First-principles data

According to DFT (r2SCAN), Cu substituting for Al at the Σ5 (210)[001] symmetric tilt grain boundary in NiAl with the CsCl structure (most stable site, one solute atom per 0.73 nm²) has a nearest Ni neighbour distance from the Cu solute of 2.50 Å, a nearest Al neighbour distance from the Cu solute of 2.75 Å, a Cu solute charge from Bader analysis of -0.18 e and a Voronoi cell volume of the Cu solute of 13.6 Å³.